DFT results

glassy hafnium lutetium oxynitride (Lu/(Hf+Lu) = 0.2, N/(N+O) = 0.5) | r2SCAN+rVV10 (remark: a learned potential made the glass; this method failed its lab check; its conductivities tend to be low) | AF thermal conductivity at 600 K 0.908 W/(m·K)
amorphous Si52N28C20 at 2.580 g/cm³ | r2SCAN+rVV10 (remark: a learned potential made the glass) | Young's modulus 208.213 GPa | average bond distance 1.912 angstrom | ΔEf -0.338 eV per atom | pressure P -9.678 GPa
glassy O-Hf (33.3 at.% Hf, balance O), chromium replacing hafnium (CrHf), mean of the individual site values | DFT-HSE06 (remark: this method missed its lab check; a learned potential made the glass) | ε_vert(+2→+1) − E_VBM 2.86 eV | vertical charge transition level below the CBM, charge +2 to +1 2.76 eV | ε_vert(+1→0) − E_VBM 2.79 eV | vertical charge transition level below the CBM, charge +1 to 0 2.82 eV | ε_vert(0→-1) − E_VBM 3.88 eV | vertical charge transition level below the CBM, charge 0 to -1 1.74 eV
amorphous Zr42Fe40Cu18 | DFT-r2SCAN (remark: a learned potential made the glass) | mass density (ρ) 7.285 g/cm^3 | mean coordination 12.173 | average bond distance 2.855 angstrom | ΔEf 0.044 eV per atom